Simulation summary

At the HSE06 on r²SCAN geometries level, an additional Sb atom in phosphosilicate glass (PSG) containing one P atom for every eight Si atoms (charge state +1, E_F at midgap, averaged over the lowest-energy site of each cell) (remark: not checked against measurements; the glass is a bond-switching model) shows a solution energy relative to an isolated Sb atom of 0.07 eV.

At the PBEsol on r²SCAN geometries level, Y on Si's site in NiSi2 (Fm-3m) (remark: not checked against measurements) shows a dissolution energy of Y with elemental bulk Y and Si as reference states of 1.03 eV.

At the RPBE on r²SCAN geometries level, substitutional K on the Si site in Ni3Si (trinickel silicide) (Pm-3m) (remark: not checked against measurements) shows a dissolution energy of K with elemental bulk K and Si as reference states of 6.65 eV.

According to RPBE on r²SCAN geometries, substitutional Cd on the N site in Ta4N5 (I4/m) (most favorable crystallographically distinct site) (remark: not checked against measurements) has a heat of solution of cadmium (references: bulk Cd, N2) of 5.23 eV.

According to r2SCAN meta-GGA, substitutional W on the Zr site in ZrSi2 (zirconium disilicide) (Cmcm) (remark: not checked against measurements) has a dissolution energy of W with elemental bulk W and Zr as reference states of 2.96 eV.

At the HSE06 on r²SCAN geometries level, an extra Ni atom in amorphous LaAlO3 (charge 0, mean over cells' lowest sites) (remark: not checked against measurements; a learned potential made the glass) shows a solution energy relative to an isolated Ni atom of -1.88 eV.

At the optB86b-vdW on r²SCAN geometries level, substitutional Zr on the Ni site in Ni2Al3 (P-3m1) (chemical-potential range limited by precipitation of the pure elements or by vacancies forming spontaneously, without other compounds as competing phases) (remark: not checked against measurements) shows a solution energy of Zr under Ni-rich conditions, relative to bulk Zr of 2.66 eV and a solution energy of Zr under Al-rich conditions, relative to bulk Zr of 1.11 eV.

At the r2SCAN meta-GGA level, substitutional Mo on the Al site in ScAl (Pm-3m) (remark: not checked against measurements) shows a dissolution energy of Mo with elemental bulk Mo and Al as reference states of 0.04 eV.

According to optB86b-vdW on r²SCAN geometries, substitutional Al on the Ta site in Ta4N3 (I4/mmm) (rocksalt superstructure with ordered vacancies, minimum over the inequivalent sites) (remark: not checked against measurements) has a dissolution energy of Al with elemental bulk Al and Ta as reference states of 0.85 eV.

According to RPBE on r²SCAN geometries, K_i in amorphous NbN (relaxed from the largest voids, site-averaged) (remark: not checked against measurements; a learned potential made the glass; the glass settled further at some sites) has an E_sol (ref. bulk K) of 2.68 eV.

At the RPBE on r²SCAN geometries level, substitutional Ga on the Nb site in Nb4N3 (I4/mmm) (most favorable crystallographically distinct site) (remark: not checked against measurements) shows a dissolution energy of Ga with elemental bulk Ga and Nb as reference states of 2.53 eV.

At the r2SCAN meta-GGA level, C trapped at a vacancy of Si in Pd2Si (P-62m) (the lowest of the inequivalent Si sites, C next to 6 Pd, including the vacancy's formation, C taken from CH4 with release of H2, removed Si referred to the pure element) (remark: not checked against measurements) shows a heat of solution without zero-point correction of 5.58 eV and a ZPE-corrected solution energy of 4.97 eV.

According to r2SCAN meta-GGA, Os on Al's site in Al (Fm-3m) (remark: not checked against measurements) has a dissolution energy of Os, referenced to bulk Os of -1.32 eV.

According to RPBE on r²SCAN geometries, substitutional Au on the Os site in OsAl (Pm-3m) (chemical-potential range limited by precipitation of the pure elements or by vacancies forming spontaneously, without other compounds as competing phases) (remark: not checked against measurements) has a solution energy of Au under Os-rich conditions, relative to bulk Au of -0.18 eV and a solution energy of Au under Al-rich conditions, relative to bulk Au of -0.91 eV.

According to r²SCAN on r²SCAN+rVV10 geometries, one H2O molecule in amorphous ZrSiO4 (at one cell's lowest site, centred 2.35 Å from the nearest atom of the undisturbed glass, closest contact H to O 1.55 Å) (remark: not checked against measurements; a learned potential made the glass; for the intact gas, which may also react with the glass) has a solution energy (relative to the free gas, negative if bound) of -1.08 eV.

According to PBE0-D3(BJ) on r²SCAN+rVV10 geometries, one NH3 molecule in amorphous-phase As2Se3 (energetically preferred site in one glass model, centered 2.97 Å from the nearest atom of the unperturbed network, closest approach N–As at 2.64 Å) (remark: not checked against measurements; a learned potential made the glass) has a solution energy (relative to the free gas, negative if bound) of -0.56 eV.